{"formula": "cubic TiRu2Si", "sg": "#225", "case": "electron carriers", "xc": "HSE06 + spin-orbit coupling", "Seebeck coefficient at 900 K (doping 1e+18 per cm³) [μV/K]": -172, "Seebeck coefficient at 900 K (doping 1e+19 per cm³) [μV/K]": -426, "Seebeck coefficient at 900 K (doping 1e+20 per cm³) [μV/K]": -250, "Seebeck coefficient at 900 K (doping 1e+21 per cm³) [μV/K]": -122}
{"formula": "rhombohedral As2Te2Se", "sg": "#166", "case": "electron carriers", "xc": "r2SCAN + spin-orbit coupling", "remark": "The undoped crystal's own electrons and holes change the coefficient by 10 μV/K or more up to 10¹⁸ per cm³ at 600 K and up to 10¹⁹ at 900 K, and the second set's often at heavier doping and lower temperature too. Those values hang on the gap, and on giving electrons and holes the same relaxation time. r2SCAN usually makes a gap too narrow. HSE06 gives these bands a gap of 0.62 eV", "Seebeck coefficient at 900 K (doping 1e+18 per cm³) [μV/K]": -100, "Seebeck coefficient at 900 K (doping 1e+19 per cm³) [μV/K]": -276, "Seebeck coefficient at 900 K (doping 1e+20 per cm³) [μV/K]": -244, "Seebeck coefficient at 900 K (doping 1e+21 per cm³) [μV/K]": -140}
{"formula": "cubic IrSrP", "sg": "#198", "case": "holes", "xc": "HSE06 + spin-orbit coupling", "Seebeck coefficient at 900 K (doping 1e+18 per cm³) [μV/K]": 11, "Seebeck coefficient at 900 K (doping 1e+19 per cm³) [μV/K]": 11, "Seebeck coefficient at 900 K (doping 1e+20 per cm³) [μV/K]": 12, "Seebeck coefficient at 900 K (doping 1e+21 per cm³) [μV/K]": 14}
{"formula": "PdSeO4", "sg": "C2/c", "case": "electrons", "xc": "HSE06 + spin-orbit coupling", "Seebeck coefficient at 900 K (doping 1e+18 per cm³) [μV/K]": -840, "Seebeck coefficient at 900 K (doping 1e+19 per cm³) [μV/K]": -642, "Seebeck coefficient at 900 K (doping 1e+20 per cm³) [μV/K]": -443, "Seebeck coefficient at 900 K (doping 1e+21 per cm³) [μV/K]": -244}